Formula	Space group	Case	Method	Remark	Total energy with respect to the Pm configuration with 33% unlike-atom pairs [meV per atom]
GaAl₃N₄	Pm, monoclinic	Pm ordering, 42% unlike pairs	DFT-LDA	doubtful: it includes the strain energy of another functional's geometry	-0.528